crystal; system; functional; remark; H binding energy with EF at the valence band edge of a-InGaZnO4 (free-atom reference, positive = bound) [eV]; H binding energy with EF at midgap of a-InGaZnO4 (free-atom reference, positive = bound) [eV]; hydrogen binding energy (positive when bound, relative to the free atom) for EF at the bottom of the conduction band of amorphous InGaZnO4 [eV]
Sn_Ga+H near the a-SiO2/a-InGaZnO4 interface (model 2); within non-crystalline InGaZnO4, 3.9 Å from interface no. 1; DFT (r2SCAN); "one site in one model; not checked against measurements"; 4.40; 3.65; 2.89